DFT results

At the GAM level, a bismuth substitutional on copper (4-fold site) in α-copper(II) orthovanadate in P-1, No. 2 (1 in 6) (remark: doubtful: the moment doesn't fit the electron count, so bands are partly filled on this k-mesh) shows a net μ_spin per cell of 3.14 Bohr magnetons and a maximum site-projected spin moment of 0.471 Bohr magnetons.
According to rVV10, an antimony substitutional on selenium in tetragonal beryllium selenide in P4/nmm, No. 129 (1 in 16) (remark: doubtful: the moment doesn't fit the electron count, so bands are partly filled on this k-mesh) has a net μ_spin per cell of 0.555 Bohr magnetons and a maximum site-projected spin moment of 0.096 Bohr magnetons.
At the DFT (LDA) level, Fe substituting for Ga (site 3 of 3) in InGa3Al4Se8 in P3m1 (1 in 9) shows a net μ_spin per cell of 3 Bohr magnetons and a maximum site-projected spin moment of 2.848 Bohr magnetons.
According to DFT (LDA), an antimony substitutional on germanium (4-fold site) in monoclinic MgGe2O5 in C2/c, No. 15 (1 in 8) has a net μ_spin per cell of 0.922 Bohr magnetons and a maximum site-projected spin moment of 0.180 Bohr magnetons.
According to OFR2, Lu substituting for V in LaVO4 in P21/c (1 in 4) has a net μ_spin per cell of 2 Bohr magnetons and a maximum site-projected spin moment of 0.794 Bohr magnetons.
According to DFT (LDA), the neutral fluorine vacancy in tetragonal LiBrF4 in I-4, No. 82 (48-atom cell) has a net μ_spin per cell of 1 Bohr magnetons and a maximum site-projected spin moment of 0.421 Bohr magnetons.
According to DFT-r2SCAN, the neutral barium vacancy (9-fold site) in rhombohedral Ba3SeO6 in R-3, No. 148 (30-atom cell) has a net μ_spin per cell of 1.998 Bohr magnetons and a maximum site-projected spin moment of 0.270 Bohr magnetons.
At the MS1 level, an iridium substitutional on titanium in orthorhombic barium titanate (1 in 6) shows a net μ_spin per cell of 1 Bohr magnetons and a maximum site-projected spin moment of 0.581 Bohr magnetons.
At the SOGGA level, the neutral lead vacancy in a sheet of BaPbI (24-atom cell) (remark: doubtful) shows a net μ_spin per cell of 0.499 Bohr magnetons and a maximum site-projected spin moment of 0.017 Bohr magnetons.
At the DFT-r2SCAN level, a tellurium substitutional on phosphorus in triclinic MgP2H10O10 in P-1, No. 2 (1 in 4) shows a net μ_spin per cell of 1 Bohr magnetons and a maximum site-projected spin moment of 0.189 Bohr magnetons.
At the DFT (LDA) level, a copper substitutional on manganese (9-fold site) in triclinic Ca2Mn2O2SSe in P1, No. 1 (1 in 8) shows a net μ_spin per cell of 4 Bohr magnetons and a maximum site-projected spin moment of 4.476 Bohr magnetons.
According to DFT (LDA), the neutral antimony vacancy (3-fold site) in trigonal InSb2Se3 in P-3m1, No. 164 (48-atom cell) (remark: doubtful) has a net μ_spin per cell of 1 Bohr magnetons.
According to GAM, an antimony substitutional on silicon (6-fold site) in hexagonal BaSi4O9 in P-6c2, No. 188 (1 in 8) has a net μ_spin per cell of 1 Bohr magnetons and a maximum site-projected spin moment of 0.310 Bohr magnetons.
According to r2SCAN+SOC, a phosphorus substitutional on sulfur in tetragonal magnesium sulfide in P42/mnm, No. 136 (1 in 16) has a net μ_spin per cell of 1 Bohr magnetons, a maximum site-projected spin moment of 0.336 Bohr magnetons and a maximum on-site orbital magnetic moment (absolute value) of 0.004 Bohr magnetons.
According to N12-SX, F substituting for O (next to 1 Ti) in Ba3ZrTi2O9 in Amm2 (1 in 18) (remark: doubtful) has a net μ_spin per cell of 0.500 Bohr magnetons and a maximum site-projected spin moment of 0.123 Bohr magnetons.
According to DFT-PBEsol, an yttrium substitutional on magnesium in layered hexagonal MgMoN2 (1 in 8) (remark: doubtful: the moment doesn't fit the electron count, so bands are partly filled on this k-mesh) has a net μ_spin per cell of 0.655 Bohr magnetons and a maximum site-projected spin moment of 0.066 Bohr magnetons.
According to RS-DDH, a chromium substitutional on tellurium (site 3 of 3) in α-arsenic telluride (1 in 18) (remark: doubtful: the k-mesh, or the interpolation on it, may be too coarse) has a net μ_spin per cell of 4 Bohr magnetons.
According to BEEF-vdW, the neutral cadmium vacancy (site 2 of 4) in rhombohedral Cd4Hg3S6Se in R3m, No. 160 (42-atom cell) (remark: doubtful: the moment doesn't fit the electron count, so bands are partly filled on this k-mesh) has a net μ_spin per cell of 0.978 Bohr magnetons and a maximum site-projected spin moment of 0.119 Bohr magnetons.
At the DFT-r2SCAN level, N substituting for O (site 1 of 4) in Na2ZnGeO4 in Pc (1 in 16) shows a net μ_spin per cell of 1 Bohr magnetons and a maximum site-projected spin moment of 0.656 Bohr magnetons.
According to AM05+U, a neutral vanadium antisite on the actinium site in tetragonal AcZn2VN4 in I-42m, No. 121 (32-atom cell) has a net μ_spin per cell of 1.999 Bohr magnetons and a maximum site-projected spin moment of 1.818 Bohr magnetons.
At the DFT-r2SCAN level, the neutral bismuth vacancy (site 2 of 4) in trigonal Bi4Sb2Se3Te6 in P3m1, No. 156 (45-atom cell) (remark: doubtful: the moment doesn't fit the electron count, so bands are partly filled on this k-mesh) shows a net μ_spin per cell of 1.482 Bohr magnetons and a maximum site-projected spin moment of 0.384 Bohr magnetons.
According to AK13, a molybdenum substitutional on gallium in tetragonal Ga2S2Te in I41md, No. 109 (1 in 16) (remark: doubtful: the run may have ended in a false, metastable or unconverged electronic or spin state) has a net μ_spin per cell of 1 Bohr magnetons and a maximum site-projected spin moment of 0.906 Bohr magnetons.
According to AM05, a hafnium substitutional on yttrium in tetragonal YLF in I41/a, No. 88 (1 in 4) has a net μ_spin per cell of 1 Bohr magnetons and a maximum site-projected spin moment of 0.698 Bohr magnetons.
According to DFT-PBEsol, a silicon substitutional on arsenic (site 4 of 4) in rhombohedral In6GaP3As4 in R3m, No. 160 (1 in 16) (remark: doubtful: the moment doesn't fit the electron count, so bands are partly filled on this k-mesh) has a net μ_spin per cell of 0.558 Bohr magnetons and a maximum site-projected spin moment of 0.096 Bohr magnetons.
According to BEEF-vdW, an indium substitutional on vanadium in orthorhombic NbVO5 in Pnma, No. 62 (1 in 4) (remark: doubtful) has a net μ_spin per cell of 2.002 Bohr magnetons.
At the DFT-PBEsol level, a chromium substitutional on indium in monoclinic indium niobate in P2/c, No. 13 (1 in 4) shows a net μ_spin per cell of 3 Bohr magnetons and a maximum site-projected spin moment of 2.483 Bohr magnetons.
At the DFT-PBEsol level, S substituting for O (next to 2 Mn and 1 W) in Mn2HfWO8 in Cmmm (1 in 16) (remark: not the ground state) shows a net μ_spin per cell of 16 Bohr magnetons and a maximum site-projected spin moment of 3.284 Bohr magnetons.
According to r2SCAN+D3(BJ)-ATM, a phosphorus substitutional on oxygen (site 3 of 6) in monoclinic VO3 in C2/m, No. 12 (8.33% P) has a net μ_spin per cell of 3 Bohr magnetons and a maximum site-projected spin moment of 1.087 Bohr magnetons.
At the DFT-PBEsol level, Pd substituting for Al in ZnAl2O4 spinel in Fd-3m (1 in 8) shows a net μ_spin per cell of 1 Bohr magnetons and a maximum site-projected spin moment of 0.524 Bohr magnetons.
At the DFT-PBEsol level, an indium substitutional on magnesium (site 2 of 4) in rhombohedral Mg7ZnO8 in R-3m, No. 166 (4.76% In) (remark: doubtful) shows a net μ_spin per cell of 0.119 Bohr magnetons and a maximum site-projected spin moment of 0.037 Bohr magnetons.
At the DFT-PBEsol level, N substituting for O in LiH2OCl in Pmma (1 in 8) shows a net μ_spin per cell of 1 Bohr magnetons and a maximum site-projected spin moment of 0.293 Bohr magnetons.
According to mBJ, Na substituting for Sn in Sn6SiO8 in I-4m2 (1 in 12) (remark: doubtful: the moment doesn't fit the electron count, so bands are partly filled on this k-mesh) has a net μ_spin per cell of 0.762 Bohr magnetons and a maximum site-projected spin moment of 0.085 Bohr magnetons.